DFT results

Compound	Theory	Shortest film–substrate distance [Å]	Interface dipole [eV]
Co₂MnSn(110) deposited on BAs(110)	r2SCAN+rVV10	2.07	-0.36
Fm-3m LaSb(100) on Fm-3m CaF2(111)	r2SCAN+rVV10	2.48	0.85